Calculated properties

Within GGA-PBE, WMoN in I-4m2 (remark: doubtful: it includes the strain energy of another functional's geometry) is found to have a ΔE<sub>f</sub> of -0.29 eV atom⁻¹. Within GGA-PBE, TiMoC in R3m (remark: doubtful: it includes the strain energy of another functional's geometry) is found to have a ΔE<sub>f</sub> of -0.44 eV atom⁻¹.